A (10-11)-oriented surface of Au6AgSn8 in R-3, No. 148 (13.1 Å film) was studied in r2SCAN+SOC (remark: doubtful), where its electronic DOS in a window of about ±0.2 eV centered on the Fermi energy equals 0.365 states/eV per atom. Within PBEsol, the (100) surface of UMoC2 in Pnma (11.2 Å film) is found to have an electronic DOS in a window of about ±0.2 eV centered on the Fermi energy of 1.221 states/eV per atom. Within PBEsol, the (11-20) surface of Ir2InO6 in P-31m (5.1 Å film) is found to have an electronic DOS in a window of about ±0.2 eV centered on the Fermi energy of 0.681 states/eV per atom, a spin polarisation near the Fermi level of -3.13 % and a highest spin magnetic moment among all atomic sites of 0.209 Bohr magnetons. Within HSE06+D3(BJ), a sheet of ScSe5 in Cmcm (1 layer) (remark: doubtful) is found to have an electronic DOS in a window of about ±0.2 eV centered on the Fermi energy of 0.243 states/eV per atom. Within GAM, a (110) film of ScAuAg (about 7 Å thick, with Cu for the outermost Ag) is found to have an electronic DOS in a window of about ±0.2 eV centered on the Fermi energy of 0.769 states/eV per atom. Within vdW-DF2, V2CrMn in Fm-3m, No. 225 is found to have an electronic DOS in a window of about ±0.2 eV centered on the Fermi energy of 0.713 states/eV per atom and a mean Fermi velocity ⟨v_F⟩ of 4.203 10⁵ m/s. Within r2SCAN, a (010)-oriented surface of Mn6Ga5Al in Cmmm, No. 65 (17.1 Å film) is found to have an electronic DOS in a window of about ±0.2 eV centered on the Fermi energy of 0.487 states/eV per atom and a highest spin magnetic moment among all atomic sites of 3.929 Bohr magnetons. Within r2SCAN, a (11-20)-oriented surface of Ti4SnC2P in P-6m2, No. 187 (6.3 Å film) is found to have an electronic DOS in a window of about ±0.2 eV centered on the Fermi energy of 0.652 states/eV per atom. A (100)-oriented surface of Pd6ZnSi in I4/mmm, No. 139 (6.1 Å film) was studied in r2SCAN (remark: doubtful), where its electronic DOS in a window of about ±0.2 eV centered on the Fermi energy equals 0.729 states/eV per atom. Within HISS, a (100)-oriented surface of LaAu2Ag2 in I4/mmm, No. 139 (4.0 Å film) is found to have an electronic DOS in a window of about ±0.2 eV centered on the Fermi energy of 0.676 states/eV per atom. Within PBEsol, a (010) surface slab of PtCoGe (about 9 Å thick (on the ordered crystal's own axes), with Ni for the outermost Co) is found to have an electronic DOS in a window of about ±0.2 eV centered on the Fermi energy of 0.759 states/eV per atom, a spin polarisation near the Fermi level of -0.62 % and a highest spin magnetic moment among all atomic sites of 0.078 Bohr magnetons. A (100)-oriented surface of Sr2GdO4 in Pbam, No. 55 (6.1 Å film) was studied in PBEsol, where its electronic DOS in a window of about ±0.2 eV centered on the Fermi energy equals 0.541 states/eV per atom, its spin polarisation near the Fermi level equals 99.94 % and its highest spin magnetic moment among all atomic sites equals 6.624 Bohr magnetons. Within WC, a (110)-oriented surface of Au5In in P2/m, No. 10 (5.7 Å film) (remark: doubtful: the cells may differ in a second way, such as a distortion that only some of them made, so their differences needn't come from the stated change) is found to have an electronic DOS in a window of about ±0.2 eV centered on the Fermi energy of 0.245 states/eV per atom. A (001)-oriented surface of CaInF6 in Fm-3m, No. 225 (17.2 Å film) was studied in LDA, where its electronic DOS in a window of about ±0.2 eV centered on the Fermi energy equals 1.817 states/eV per atom. A (11-20)-oriented surface of Ba2PtAl2 in R-3m, No. 166 (6.4 Å film) was studied in PBEsol, where its electronic DOS in a window of about ±0.2 eV centered on the Fermi energy equals 0.940 states/eV per atom. Within r2SCAN, the (110) surface of Mg4Sc5Al in P4/mmm (7.4 Å film) is found to have an electronic DOS in a window of about ±0.2 eV centered on the Fermi energy of 1.203 states/eV per atom. Within rev-vdW-DF2, a (110) surface slab of HfTiNbSn (about 12 Å thick, with Pb for the outermost Sn) is found to have an electronic DOS in a window of about ±0.2 eV centered on the Fermi energy of 0.979 states/eV per atom. Pd6Cu2Ge in P-62m, No. 189 was studied in HSE03, where its electronic DOS in a window of about ±0.2 eV centered on the Fermi energy equals 0.292 states/eV per atom. Within MS0, Ag9Cu in P4/mmm is found to have an electronic DOS in a window of about ±0.2 eV centered on the Fermi energy of 0.275 states/eV per atom. The (11-20) surface of WMo2CrN4 in P-6m2 (5.6 Å film) was studied in r2SCAN (remark: doubtful), where its electronic DOS in a window of about ±0.2 eV centered on the Fermi energy equals 0.558 states/eV per atom. A (10-10)-oriented surface of MgYAu2 in P63/mmc, No. 194 (8.0 Å film) was studied in r2SCAN (remark: doubtful), where its electronic DOS in a window of about ±0.2 eV centered on the Fermi energy equals 0.652 states/eV per atom. A (001)-oriented surface of La2Au in Pnma, No. 62 (18.8 Å film) was studied in HSE03, where its electronic DOS in a window of about ±0.2 eV centered on the Fermi energy equals 0.892 states/eV per atom. A (100)-oriented surface of Pd2AuAg2In2 in C2/m, No. 12 (4.6 Å film) was studied in HSE06 (remark: doubtful), where its electronic DOS in a window of about ±0.2 eV centered on the Fermi energy equals 0.302 states/eV per atom. Within HSE06, a (010)-oriented surface of V3Mo in Cmcm, No. 63 (16.8 Å film) is found to have an electronic DOS in a window of about ±0.2 eV centered on the Fermi energy of 0.968 states/eV per atom.